Al(CH₃)_ad on the NiAl(110) facet terminated by both Al and Ni and already bearing Cl adatoms at an areal density of 7.5 nm⁻², 0.94 nm² surface supercell by rev-vdW-DF2 -> shortest Al-Ni distance (adsorbate Al, surface Ni) 2.37 angstrom, minimum Al-Al bond length between adsorbate and surface 3.13 angstrom, Al–C bond distance in the adsorbate 1.96 angstrom, C–H bond distance in the adsorbate 1.10 angstrom